tetragonal NdZr₂Mn₆Si₆ in I4/mmm by r2SCAN (remark: 4f moments left out; the magnetic order is undecided) → highest magnetic moment on any atom 2.30 μ_B, spontaneous magnetization 0.22 T, unsigned degree of spin polarisation at E_F 0.0 %, FM stabilisation energy against the most favourable competing order -5 meV per magnetic atom
hexagonal Zr₂Cu in P6₃/mmc by r2SCAN → highest magnetic moment on any atom 0.57 μ_B, spontaneous magnetization 0.29 T, unsigned degree of spin polarisation at E_F 46 %, FM stabilisation energy against the most favourable competing order 9 meV per magnetic atom
Nb4Fe7Ge6 in Im-3m by PBEsol → highest magnetic moment on any atom 0.54 μ_B, spontaneous magnetization 0.13 T, unsigned degree of spin polarisation at E_F 59 %
hexagonal Mn₃IrN in P6₃/mmc by r2SCAN → highest magnetic moment on any atom 3.13 μ_B, spontaneous magnetization 0.66 T, unsigned degree of spin polarisation at E_F 18 %, FM stabilisation energy against the most favourable competing order -233 meV per magnetic atom
rhombohedral CsFeF₆ in R3̄ by r²SCAN+U (remark: the magnetic order is undecided) → highest magnetic moment on any atom 2.51 μ_B, spontaneous magnetization 0.00 T, FM stabilisation energy against the most favourable competing order 0.0 meV per magnetic atom
YHfFe4 in F-43m by r2SCAN → highest magnetic moment on any atom 2.53 μ_B, spontaneous magnetization 0.88 T, unsigned degree of spin polarisation at E_F 0.0 %, FM stabilisation energy against the most favourable competing order 126 meV per magnetic atom
cubic FeNi₆Ge in Fm3̄m by r2SCAN → highest magnetic moment on any atom 3.25 μ_B, spontaneous magnetization 0.81 T, unsigned degree of spin polarisation at E_F 55 %, FM stabilisation energy against the most favourable competing order 34 meV per magnetic atom
Sr5Co2Fe2O11 in Aea2 by r²SCAN+U → highest magnetic moment on any atom 3.73 μ_B
orthorhombic LaEu₂UN₄ in Fmm2 by r2SCAN → highest magnetic moment on any atom 6.51 μ_B, spontaneous magnetization 1.30 T, unsigned degree of spin polarisation at E_F 82 %, FM stabilisation energy against the most favourable competing order 8 meV per magnetic atom
monoclinic RbMnFeS₃ in C2/c by r²SCAN+rVV10 → highest magnetic moment on any atom 3.90 μ_B, FM stabilisation energy against the most favourable competing order -389 meV per magnetic atom
rhombohedral NiMnCl₆ in R3̄ by r2SCAN → highest magnetic moment on any atom 3.02 μ_B, spontaneous magnetization 0.36 T, FM stabilisation energy against the most favourable competing order 2 meV per magnetic atom
monoclinic La₂NiCrO₆ in P2₁/c by r²SCAN+U → highest magnetic moment on any atom 1.75 μ_B, spontaneous magnetization 0.40 T, FM stabilisation energy against the most favourable competing order 8 meV per magnetic atom